GaPd7As2 (I4/mmm) was studied in MACE-MPA-0 (machine-learned potential), where its K_0 equals 136 GPa.
a (010)-oriented Pd5Te surface (C2/m) (7.9 Å film) was studied in HSE, where its electronic density of states near the Fermi level (within about 0.2 eV) equals 0.434 states/eV per atom.
Within GGA-PBEsol, MoNb5 (Cmmm) is found to have a lattice constant a of 3.238 Å, a unit-cell parameter b of 13.62 Å, a unit cell dimension c of 4.640 Å, a D_calc of 9.101 g/cc, an average distance from each atom to its closest neighbor of 2.756 Å and a shortest nearest-neighbor distance of 2.733 Å.
The Au_Fe defect in Al3Fe2Si (Fd-3m) (1 in 8) was studied in r²SCAN, where its spin polarisation of the electronic states near the Fermi level equals -11.75 % and its maximum site-projected spin moment equals 1.500 μ_B.